Mn2FeTaO6 (R3) by r2SCAN+U and HSE06 → highest polar longitudinal frequency 789 cm-1
CrPt$_2$Se$_6$ (C2/m, no. 12), at a temperature of 600 K by r2SCAN+rVV10 → median free path (heat carriers) 21 nm, median speed (heat carriers) 1.9 km/s, median lifetime (heat carriers) 9.5 ps
Ca$_3$O$_6$W (C2/m, no. 12), p-type conduction by r2SCAN + SOC (remark: The holes are so heavy that they may hop rather than move in bands, which the calculation assumes) → Seebeck coefficient at 900 K (doping 1e+18 per cm³) 895 μV/K, Seebeck coefficient at 900 K (doping 1e+19 per cm³) 696 μV/K, Seebeck coefficient at 900 K (doping 1e+20 per cm³) 498 μV/K, Seebeck coefficient at 900 K (doping 1e+21 per cm³) 300 μV/K
La$_2$O$_9$W$_2$ (P$\bar{1}$, no. 2), at a temperature of 300 K by r2SCAN → cubic forces at classical thermal displacements percent of harmonic 14, four phonon percent of heat carrying phonons scattering 8, tunnelling percent of conductivity 26
hexagonal LaO$_4$P by r2SCAN (remark: signs depend on the cell's orientation) → electrons' part of the Pockels coefficient (r41) 0.00 pm/V
RbSc5Te8 (C2/m), holes by r2SCAN + SOC (remark: The undoped crystal's own electrons and holes change the coefficient by 10 μV/K or more up to 10¹⁹ per cm³ at 600 K and up to 10¹⁹ at 900 K, and the second set's often at heavier doping and lower temperature too. Those values hang on the gap, and on giving electrons and holes the same relaxation time. r2SCAN usually makes a gap too narrow. HSE06 gives these bands a gap of 0.71 eV) → highest power factor over relaxation time (with a coefficient of at least 100 microvolt per K, 300 K) 3.6 ×10¹⁰ W/(m K² s)
BeP$_2$ (C2/c, no. 15) by r2SCAN → Frohlich mass (hole) 0.45 m_e, Frohlich mass (electron) 0.50 m_e
ordered Hg$_{0.5}$Zn$_{0.5}$Se (Pmn2$_1$, no. 31) by r2SCAN + SOC (remark: The undoped crystal's own electrons and holes change the coefficient by 10 μV/K or more up to 10¹⁹ per cm³ at 600 K and up to 10¹⁹ at 900 K, and the second set's often at heavier doping and lower temperature too. Those values, of which some even have their sign reversed, hang on the gap, and on giving electrons and holes the same relaxation time. r2SCAN usually makes a gap too narrow. HSE06 gives these bands a gap of 0.82 eV) → undoped Seebeck coefficient with scattering by density of states (300 K) -504 μV/K, undoped Seebeck coefficient with scattering by density of states (600 K) -233 μV/K, undoped Seebeck coefficient with scattering by density of states (900 K) -152 μV/K
Mg$_3$Ni$_2$Ti (Fd$\bar{3}$m, no. 227) by r2SCAN → electron phonon coupling lambda 0.19, three lowest branches share of lambda 7 %, superconducting temperature 0.00 K, superconducting temperature anisotropic 0.00 K, Sommerfeld coefficient with phonon enhancement 7.5 mJ/(K² mol of formula units), states of both spins at Fermi level 0.44 per eV per atom
spinel N$_4$Sn$_3$ (Fd$\bar{3}$m, no. 227) by r2SCAN → strongest infrared line 419 cm-1, strongest infrared line's intensity 6410 km/mol, total infrared intensity 9137 km/mol, highest polar longitudinal frequency 704 cm-1
O$_5$PSb (C2/c, no. 15), p-type conduction by r2SCAN + SOC → Seebeck coefficient at 300 K (doping 1e+18 per cm³) 736 μV/K, Seebeck coefficient at 300 K (doping 1e+19 per cm³) 538 μV/K, Seebeck coefficient at 300 K (doping 1e+20 per cm³) 343 μV/K, Seebeck coefficient at 300 K (doping 1e+21 per cm³) 162 μV/K
tetragonal perovskite NO$_2$SrTa, p-type conduction by HSE06 + SOC → highest power factor over relaxation time (300 K) 15 ×10¹⁰ W/(m K² s), highest power factor over relaxation time (600 K) 46 ×10¹⁰ W/(m K² s), highest power factor over relaxation time (900 K) 82 ×10¹⁰ W/(m K² s)
Cl$_6$Cs$_2$Re (Fm$\bar{3}$m, no. 225) by r2SCAN+rVV10 → vibrational free energy (50 K) 26 meV/atom, vibrational free energy (100 K) 20 meV/atom, vibrational free energy (200 K) -5 meV/atom, vibrational free energy (298 K) -41 meV/atom, vibrational free energy (600 K) -194 meV/atom, vibrational free energy (1000 K) -457 meV/atom
Ba3SrSi8O8N8 (P1) by r2SCAN → powder d 0.75 pm/V, largest d with pump and harmonic polarised alike 0.88 pm/V, Miller ratio 0.052 pm/V
ordered Hf$_{0.75}$Ti$_{0.25}$O$_2$ (I$\bar{4}$2m, no. 121), Ti 2p XPS peak, reference: titanium, in space group 194 by r2SCAN → binding energy from the valence band top 455.07 eV, binding energy shift 1.27 eV, initial state part of the shift -0.69 eV, screening part of the shift 1.96 eV
CaO$_3$Se (Pnma, no. 62) by r2SCAN → rms displacement along one axis at 0 K (Ca) 0.049 Å, rms displacement along one axis at 0 K (Se) 0.039 Å, rms displacement along one axis at 0 K (O) 0.062 Å